Simulation summary

Formula, Symmetry, Method, Remark, Formation energy per atom [eV/atom]
Ga7P2Bi2Sb3, R3m, DFT (PBEsol), -, -0.07
LiAgSrSi2, I-4m2, DFT (LDA), -, -0.42
BiIr2Zr2Sb, P-4m2, PET-OMAD-S (machine-learned potential), -, -0.79
CdHgC4N4S4, I-4, DFT (PBEsol), -, 0.20
PdNi2Al3, P4/mmm, WC, -, -0.72
BiSbTe3, P2_1/m, optB86b-vdW, doubtful: it includes the strain energy of another functional's geometry, -0.13
ScPtCd, I4mm, DFT (PBEsol), -, -0.80
Al2GaMg2, P2/m, mBEEF, -, -0.04
Ga3In2P3As2, R3m, PET-OMAD-S (machine-learned potential), -, -0.26
Cs2HgClBr3, Immm, PET-OMAD-S (machine-learned potential), -, -1.40
LaIr, P63/mmc, RPA@r²SCAN, doubtful: it includes the strain energy of another functional's geometry, -0.59
Mn4Mg4SiGe3, I4mm, DFT (PBEsol), -, -0.22
Ga2C, P-3m1, hybrid DFT (HSE06), -, 0.57
Pt5Zn3, R-3m, DFT (PBEsol), -, -0.39
KCdP, P-6m2, DFT (PBEsol), -, -0.33
AlAuFeTa, F-43m, DFT (PBEsol), not the ground state, -0.09